Computed values

formula & theory & remark & σ over sites of the minimum single-hop migration barrier, F at q = +1 [eV] \\
\hline
substitutional F on the O site in amorphous In-Ga-O (In:Ga = 3:1) & HISS & a learned potential made the glass; not checked against measurements; a lower hop is often missed; one hop doesn't show how mobile it is & 0.54 \\